r²SCAN gives aluminum containing dissolved lead at 650 kelvin a free energy of segregation to grain boundaries of -0.935 eV, a segregation energy at the deepest site of -1.32 eV and a volume added per dissolved atom of 16.9 Å³.

r²SCAN gives copper containing dissolved tungsten at 600 kelvin a free energy of segregation to grain boundaries of -0.350 eV, a segregation energy at the deepest site of -0.516 eV and a volume added per dissolved atom of 5.81 Å³.

r²SCAN predicts that copper containing dissolved nickel at 850 kelvin has a free energy of segregation to grain boundaries of -0.065 eV, a segregation energy at the deepest site of -0.027 eV and a volume added per dissolved atom of -1.34 Å³.

r²SCAN gives copper containing dissolved osmium at 500 kelvin a free energy of segregation to grain boundaries of -0.167 eV, a segregation energy at the deepest site of -0.255 eV and a volume added per dissolved atom of 3.76 Å³.

r²SCAN predicts that silver containing dissolved copper at 900 kelvin has a free energy of segregation to grain boundaries of -0.227 eV, a segregation energy at the deepest site of -0.310 eV and a volume added per dissolved atom of -5.38 Å³.

r²SCAN predicts that aluminum containing dissolved tin at 650 kelvin has a free energy of segregation to grain boundaries of -0.686 eV, a segregation energy at the deepest site of -0.892 eV and a volume added per dissolved atom of 11.1 Å³.

r²SCAN gives aluminum containing dissolved strontium at 750 kelvin a free energy of segregation to grain boundaries of -1.58 eV, a segregation energy at the deepest site of -2.55 eV and a volume added per dissolved atom of 25.8 Å³.

r²SCAN gives In in Ni at 600 K a free energy of segregation to grain boundaries of -0.761 eV, a segregation energy at the deepest site of -1.08 eV and a volume added per dissolved atom of 8.68 Å³.

r²SCAN gives silver containing dissolved boron at 450 kelvin a free energy of segregation to grain boundaries of -0.416 eV, a segregation energy at the deepest site of -0.742 eV and a volume added per dissolved atom of 11.0 Å³.

r²SCAN predicts that copper containing dissolved niobium at 850 kelvin has a free energy of segregation to grain boundaries of -0.668 eV, a segregation energy at the deepest site of -0.826 eV and a volume added per dissolved atom of 8.15 Å³.

r²SCAN gives copper containing dissolved rhenium at 450 kelvin a free energy of segregation to grain boundaries of -0.270 eV, a segregation energy at the deepest site of -0.362 eV and a volume added per dissolved atom of 4.50 Å³.

r²SCAN gives copper containing dissolved gold at 750 kelvin a free energy of segregation to grain boundaries of -0.305 eV, a segregation energy at the deepest site of -0.631 eV and a volume added per dissolved atom of 7.04 Å³.

r²SCAN gives Ru in Al at 700 K a free energy of segregation to grain boundaries of -0.514 eV, a segregation energy at the deepest site of -0.571 eV and a volume added per dissolved atom of -7.59 Å³.

r²SCAN gives silver containing dissolved thallium at 650 kelvin a free energy of segregation to grain boundaries of -0.243 eV, a segregation energy at the deepest site of -0.418 eV and a volume added per dissolved atom of 7.47 Å³.

r²SCAN predicts that copper containing dissolved fluorine at 850 kelvin has a free energy of segregation to grain boundaries of -0.871 eV, a segregation energy at the deepest site of -1.23 eV and a volume added per dissolved atom of 0.606 Å³.

r²SCAN gives silver containing dissolved phosphorus at 550 kelvin a free energy of segregation to grain boundaries of -0.432 eV, a segregation energy at the deepest site of -0.754 eV and a volume added per dissolved atom of -1.36 Å³.